First-principles data

With vdW-DF, we obtain for the (0001) surface of CoNi2 (space group P-3m1) (6.0 Å film) (remark: doubtful: it includes the strain energy of another functional's geometry) a surface energy of 1.87 J/m2.
Calculations on an ordered Mg₀.₅Zn₀.₅O(112̄0) slab (space group R3̄m) (4.6-Å-thick slab) with PET-OMat-S (machine-learned potential) yield a surface energy of 1.79 J/m2.
Calculations on the (10-10) surface of wurtzite GaP (space group P63mc) (13.3 Å film) with PBE+D3(BJ) (remark: doubtful: it includes the strain energy of another functional's geometry) yield a surface energy of 0.95 J/m2. As measured, GaP (F-43m) has a surface energy of 2.6 J/m² (single crystal, (100) face, indentation bend fracture).
Calculations on a Sr₂CuO₄(001) slab (space group I4/mmm) (12.1-Å-thick slab) with PBE+D3(BJ) (remark: doubtful) yield a surface energy of 0.80 J/m2.
Calculations on a PtCuSn₂(112̄0) slab (space group P3̄m1) (8.2-Å-thick slab) with DFT-PBEsol yield a surface energy of 1.16 J/m2.
With PET-OMat-S (machine-learned potential), we obtain for the (010) surface of HfTiS4 (space group Pc) (11.9 Å film) a surface energy of 0.31 J/m2.
With DFT-PBE, we obtain for a Ga₃AsSb₂(112̄0) slab (space group P3m1) (8.5-Å-thick slab) (remark: doubtful: it includes the strain energy of another functional's geometry) a surface energy of 0.42 J/m2.
With DFT (LDA), we obtain for a MnCoGe(112̄0) slab (space group P6₃/mmc) (4.0-Å-thick slab) (remark: doubtful: it includes the strain energy of another functional's geometry) a surface energy of 2.06 J/m2.